Calculated properties

- 4H-SiC (space group P63mc), As on Si's site next to vanadium (V, which isn't a vacancy) on Si's site, on the hexagonal site of Si and the quasi-cubic site of Si, net spin 0 μB at charge +2 and 1 μB at charge +1: DD-r²SCAN (remark: the pair isn't bound at some charges) mass-weighted structural difference ΔQ = (Σ m_i ΔR_i²)^½ between charge states +2 and +1 0.65 amu^½ Å, maximum atomic displacement between charge states +2 and +1 0.06 Å